Computed values

* Pd12Al3Cd (space group Im-3m, cubic): PET-OMat-S (machine-learned potential) (remark: doubtful: the cell and its end members may not have kept one structure) energy of mixing ΔE_mix (reference states: Pd3Cd and Pd3Al, both in space group Pm-3m) 8.093 meV per atom